Calculated properties

| Compound | Space group | Functional | Remark | Debye characteristic temperature from elastic data [K] |
|---|---|---|---|---|
| cubic Cl₆CsPdRb | F4̄3m, #216 | MACE-MPA-0 (machine-learned potential) | - | 137.8 |
| tetragonal AgHfTi | I4mm, #107 | PBEsol | - | 287.9 |
| Ti2N2O | Cmc21 | PBEsol | - | 415.1 |
| Zr4CN3 | Pm-3m | PBEsol | - | 691.4 |
| In3GaAs2Sb2 | Pmm2 | PET-MAD-S 1.6 (machine-learned potential) | - | 224.1 |
| rhombohedral FeO₆Sb₂Sc | R3m, #160 | SevenNet-0 (machine-learned potential) | not the ground state | 300.2 |
| cubic ordered Zn₀.₂₅Cd₀.₇₅S | P4̄3m, #215 | PET-OMAD-S+D3(BJ) (machine-learned potential) | - | 239.9 |
| Cs2ZnCl4 | P21/m | PET-OMat-S (machine-learned potential) | - | 104.7 |
| triclinic GaGeO₇ScSi | P1, #1 | SevenNet-l3i5 (machine-learned potential) | - | 531.1 |
| cubic As₃B₄Sb | P4̄3m, #215 | LDA | - | 622.1 |
| MgZnGe2O6 | Cm | SevenNet-0 (machine-learned potential) | - | 428.7 |
| BaSrHfTiO6 | Pmmm | MACE-MPA-0 (machine-learned potential) | - | 530.4 |
| ZnAlInSe4 | I-4 | PBE | - | 228.5 |
| Be10HfZr | P6/mmm | PET-OMAD-S (machine-learned potential) | - | 686.4 |
| cubic ordered ThAs₀.₇₅P₀.₂₅ | Im3̄m, #229 | r²SCAN | - | 219.5 |
| triclinic O₁₂P₃Sr₅ | P1̄, #2 | SevenNet-0 (machine-learned potential) | - | 334.1 |